Simulation summary

formula  symmetry  theory  result
AuCoNa<sub>4</sub>O<sub>5</sub>  Cmcm, #63  r2SCAN+U  magnetization M 0.00 μ_B/atom
NpCa<sub>2</sub>Rb<sub>2</sub>O<sub>6</sub>  C2/m, #12  r2SCAN shifted to the HSE06 gap  E<sub>onset</sub> (direct absorption, α = 1/μm) 5.36 eV; calculated onset–gap separation (E<sub>onset</sub> − E<sub>gap</sub>) 1.06 eV; E<sub>onset</sub> (direct absorption, α = 10/μm) 5.45 eV; direct optical absorption coefficient α at λ = 589 nm 0.00 per μm; theoretical maximum power conversion efficiency of a 0.5 μm thick solar cell from direct absorption 0.0 %
C13H11N7O3  P2/c  r2SCAN+rVV10  electron mass parallel to the a-axis 3.4 m0; effective mass of electrons along the crystallographic b axis 27 m0
NaCr(CO3)(PO4)  P21  r2SCAN+U  calculated smallest valence-to-conduction band separation at the same k-point 0.78 eV